Calculated properties

Task: estimate the DD-RSH-CAM result for interstitial Ta in HfO2 (P42/nmc) (remark: this charge state isn't settled).
Answer: distance from the Ta atom to its nearest neighbour, O (charge +5) 1.94 Å, distance from the Ta atom to its nearest neighbour, O (charge +3) 2.14 Å, distance from the Ta atom to its nearest neighbour, O (charge +2) 2.14 Å and distance from the Ta atom to its nearest neighbour, O (charge +1) 2.16 Å